r²SCAN+rVV10//rev-vdW-DF2 gives the reaction MoO(OH)* → MoO2* + H* on Si-terminated Mo3Si(110) (remark: the same calculation in rev-vdW-DF2 missed its lab check) an activation barrier from the adsorbed reactant of 1.03 eV. PBEsol on HSE06 geometries gives nitrogen at an interstitial site in monoclinic ordered Hf₀.₅Zr₀.₅O₂ (Pc, #7) (polar orthorhombic phase, Hf and Zr in alternate (001) planes, charge 0, spin 1/2, about C1 symmetry, nucleus: Hf with 6 O at 2.06 to 2.24 Å and 1 N at 2.11 Å, 2.11 Å from the atom with the most spin) (remark: the isotropic part lacks core polarization) an isotropic ¹⁷⁷Hf hyperfine coupling a of 7.78 MHz and an axial ¹⁷⁷Hf hyperfine coupling b (A∥ = a + 2b) of 2.27 MHz. r²SCAN+rVV10 predicts that a freestanding ZrO₂ membrane with (111) faces and 5 cation layers, derived from the polar oIII polymorph (Pca2_1) (c-axis polarization, 1 HF added to each side of the slab, in-plane cell area 46 Å²) (remark: not checked against measurements; it may have no barrier to the lower form; only metastable) has a spacing between cation layers 1 and 2 (counted from the polarization's positive face) of 2.931 Å, a spacing between cation layers 2 and 3 (counted from the polarization's positive face) of 2.994 Å, a spacing between cation layers 3 and 4 (counted from the polarization's positive face) of 2.993 Å and a spacing between cation layers 4 and 5 (counted from the polarization's positive face) of 2.975 Å. B2GP-PLYP-D3(BJ)//ωB97X-D3(BJ) predicts that the reaction AsH₂(CF₃)(g) + e⁻ → AsH(CF₃)(g) + H⁻(g) (remark: not checked against measurements) has a thermochemical threshold energy at 0 K of 2.54 eV. transition-state theory on rev-vdW-DF2//r²SCAN+rVV10 predicts that the reaction [CHO2]* + HfCl4 → Cl* + [CHO2]HfCl3 at a full inhibitor layer of HCOOH (bound by HCOOH + NH2* → CHO2* + NH3; 4.3 per nm²), less one molecule per cell, on amorphous Si3N4 with 4.3 NH2 and 4.3 NH per nm² (1.16 nm² cell, gas at 10 Pa) (remark: not checked against measurements; its edge-sharing tetrahedra may be unusually reactive; one patch of a glass that a learned potential made; the slab has a lower form; with estimated vibrations) has a Arrhenius activation energy of desorption of the gaseous product (250 °C) of 0.95 eV and a log10 of the rate constant of desorption of the gaseous product in s⁻¹ (250 °C) of 9.7. rev-vdW-DF2//r²SCAN+rVV10 gives the reaction CoCp2 → Co(C5H5)* + C5H5* (CoCp2 = bis(cyclopentadienyl)cobalt) on bare Ru(0001) (1.01 nm² cell) (remark: r2SCAN+rVV10 missed its lab check on barriers; a higher saddle may lie on the way; an unconfirmed saddle) an activation barrier (from the adsorbed state) of 0.63 eV and a transition-state energy (relative to the separated reactants) of -1.02 eV. PBE0-D3(BJ)//ωB97X-D3(BJ) predicts that the gas-phase dissociative ionization e⁻ + InCl(OEt) → In(OEt) + Cl⁺ + 2 e⁻ (remark: not checked against measurements) has a thermochemical threshold energy at 0 K of 15.09 eV. rev-vdW-DF2 gives an ordered monolayer of the phosphonic acid C12H24F3O3P (R-PO(OH)2 → RPO3H* + ½ H2, R = 12,12,12-trifluorododecyl) on pristine Mo(110) (1-molecule cell, 3.58 molecules/nm²) a number of gauche bonds in the tails of 0 per cell, a mean number of bonds to the surface of 3 per molecule and a mean bond length from the molecule's O to the surface's Mo of 2.24 Å. r²SCAN+rVV10 gives atomic O adsorbed on bare Au(111) (coverage 0.86 per nm²) (remark: this method missed its lab check; the real surface's reconstruction is left out) an adsorption energy (negative if bound) of -3.14 eV and an adsorption energy (against half a free O2 molecule) of -0.31 eV. RPBE//rev-vdW-DF2 predicts that CH₃N(CH)NH₂* → CH₃NCH* + NH₂* on Ni(111) (remark: not checked against measurements) has a reaction energy (each species adsorbed separately) of -1.19 eV. ωB97M-V//r²SCAN+rVV10 predicts that the reaction O-H* + O-SiH2I* → (O)2SiH2* + HI (later ligand exchange; following O-H* + SiH2I2 → O-SiH2I* + HI; the grafted Si is bonded to one O of the surface) on hydroxyl-terminated α-Al₂O₃(0001), 15.3 bridging OH per nm² (1.37 nm² surface cell) (remark: r2SCAN+rVV10 missed its lab check on barriers; a lower path may exist; other bonds change too; the products lie above the transition state; the saddle covers only part of the step) has an overall barrier (largest rise from any state to a later one, desorption included) of 0.95 eV. PBEsol on r²SCAN geometries gives Cu dissolved in hexagonal hafnium diboride (P6/mmm, #191) (chemical-potential range limited by precipitation of the pure elements or by vacancies forming spontaneously, without other compounds as competing phases) (remark: not checked against measurements; may not be converged with the cell's size; this route is in doubt) an equilibrium activation energy of diffusion as an interstitial, from its most stable site (Hf-rich) of 8.95 eV and an equilibrium activation energy of diffusion as an interstitial, from its most stable site (B-rich) of 8.12 eV.